DFT results

r²SCAN predicts that Zr2Zn3In in #69 has a formation energy per atom of -0.4 eV atom⁻¹. r2SCAN+rVV10 shifted to the HSE06 gap predicts that Sr2BiGaSe5 in #36 has a calculated offset of the absorption onset above the band gap of 0.44 eV, a direct absorption onset at α = 10 μm⁻¹ of 3.07 eV, an α_direct at λ = 589 nm of 0.77 per μm and a η_max of an ideal 0.5 μm thick solar cell (direct transitions only) of 16.0 %. r²SCAN predicts that FrSbBrF3 in #2 has a r2SCAN E_g w/o SOC of 4.28 eV. r2SCAN+rVV10 predicts that Cs3LaNp2Se6 in #12 has a formation energy per atom of -1.9 eV atom⁻¹.